crystal; functional; remark; result; measured
Ta/AlGaAs2(110); r²SCAN with HSE06 band edges; "this method failed a lab check: a barrier's change between two contacts on one III–V crystal; this method failed a lab check: a barrier's change between two nitrides or other such compounds on Si or Ge"; "electron barrier 0.843 eV; hole barrier 0.896 eV"; -
orthorhombic WP2(010)/cubic KF(100) contact; r²SCAN+rVV10 with HSE06 band edges; this method failed a lab check: a barrier's change between two metals on one substrate; "electron barrier 5.15 eV; hole barrier 3.25 eV"; -
W on InAs(110); r²SCAN with HSE06 band edges; "this method failed a lab check: a barrier's change between two contacts on one III–V crystal; this method failed a lab check: a barrier's change between two nitrides or other such compounds on Si or Ge"; "electron barrier -0.304 eV; hole barrier 0.553 eV"; -
corundum-type Al2O3(0001)/Mo(110) interface; r²SCAN+rVV10 with HSE06 band edges; -; electron barrier 4.59 eV; -
polar orthorhombic hafnia-type ZrO2(100)/Rh(111) interface; r²SCAN+rVV10 with HSE06 band edges; -; electron barrier 1.95 eV; -
cubic Pt(111)/orthorhombic YAlO3(100) contact; r²SCAN+rVV10 with HSE06 band edges; this method failed a lab check: a barrier's change between two metals on one substrate; "electron barrier 3.83 eV; hole barrier 3.52 eV"; -
cubic YPd3(100)/orthorhombic BaH2(100) contact; r²SCAN+rVV10 with HSE06 band edges; this method failed a lab check: a barrier's change between two metals on one substrate; "electron barrier 1.10 eV; hole barrier 2.79 eV"; -
rhombohedral B13C2(01-12)/tetragonal BaSrTi2O6(100) [perovskite (110)] contact; r²SCAN+rVV10 with HSE06 band edges; this method failed a lab check: a barrier's change between two metals on one substrate; "electron barrier 0.0722 eV; hole barrier 3.23 eV"; -
cubic Au(111)/monoclinic TiS3(001) contact, lattice match 2; r²SCAN+rVV10 with HSE06 band edges; this method failed a lab check: a barrier's change between two metals on one substrate; "electron barrier 0.298 eV; hole barrier 0.789 eV"; -
a-Ta0.7La0.3O1.34N0.57 on 4H-SiC; r²SCAN with hybrid band edges; "a learned potential made the glass; this method failed a lab check: barrier for electrons"; electron barrier -0.291 eV; -
Mg(0001) on MgO(001) (rock salt structure); r²SCAN+rVV10 with HSE06 band edges; -; electron barrier 2.84 eV; -
cubic LaRh2(111)/rhombohedral LiCoO2(0001) contact; r²SCAN+rVV10 with HSE06 band edges; this method failed a lab check: a barrier's change between two metals on one substrate; "electron barrier 1.15 eV; hole barrier 3.11 eV"; -
1L-SnSe/Sb(01-12); r²SCAN+rVV10 with HSE06 band edges; this method failed a lab check: a barrier's change between two contacts, against spectra; "electron barrier 0.849 eV; hole barrier 0.696 eV"; -
hexagonal Pt2Ge(11-21)/cubic ScPtSb(110) contact; r²SCAN+rVV10 with HSE06 band edges; this method failed a lab check: a barrier's change between two metals on one substrate; "electron barrier 0.892 eV; hole barrier -0.115 eV"; -
Fm-3m TiN(100) on I4/mmm Ba2ZnN2(001), fit 2; r²SCAN+rVV10 with HSE06 band edges; this method failed a lab check: a barrier's change between two metals on one substrate; "electron barrier 0.560 eV; hole barrier 0.623 eV"; -
Im-3m Fe(110) on F-43m CdTe(110), fit 2; r²SCAN+rVV10 with HSE06 band edges; this method failed a lab check: a barrier's change between two metals on one substrate; "electron barrier -0.0206 eV; hole barrier 1.31 eV"; Fe on CdTe: Schottky barrier for electrons = 0.78 eV (300 K, n-type, highest reported value)
hexagonal Zr(0001)/orthorhombic BaSiO3(001) contact; r²SCAN+rVV10 with HSE06 band edges; this method failed a lab check: a barrier's change between two metals on one substrate; "electron barrier 1.66 eV; hole barrier 4.80 eV"; -
R32 Ni3S2(21-31) on C2 BaTi2O5(10-1), fit 2; r²SCAN+rVV10 with HSE06 band edges; this method failed a lab check: a barrier's change between two metals on one substrate; "electron barrier 1.60 eV; hole barrier 1.97 eV"; -
tetragonal NbAs(001)/cubic InP(110) contact; r²SCAN+rVV10 with HSE06 band edges; this method failed a lab check: a barrier's change between two metals on one substrate; "electron barrier 0.577 eV; hole barrier 0.805 eV"; -
cubic HoHg(110)/trigonal CuScS2(11-20) contact; r²SCAN+rVV10 with HSE06 band edges; "this method failed a lab check: a barrier's change between two metals on one substrate; 4f levels left out"; "electron barrier 0.382 eV; hole barrier 1.47 eV"; -
baddeleyite-type ZrO2(111)/Cu(001) interface; r²SCAN+rVV10 with HSE06 band edges; -; electron barrier 1.27 eV; Cu on ZrO2: Schottky barrier for electrons = 3.25 eV (ALD film on (100) Si, internal photoemission)
cubic LaNi2(110)/rhombohedral InSe(0001) contact, lattice match 2; r²SCAN+rVV10 with HSE06 band edges; this method failed a lab check: a barrier's change between two metals on one substrate; "electron barrier 0.362 eV; hole barrier 0.762 eV"; -
Fm-3m Ag(100) on Cmcm InBr(010); r²SCAN+rVV10 with HSE06 band edges; this method failed a lab check: a barrier's change between two metals on one substrate; "electron barrier 0.520 eV; hole barrier 0.786 eV"; -
orthorhombic NiSi(011)/monoclinic Ba3P14(10-1) contact, lattice match 3; r²SCAN+rVV10 with HSE06 band edges; this method failed a lab check: a barrier's change between two metals on one substrate; "electron barrier 0.939 eV; hole barrier 1.50 eV"; -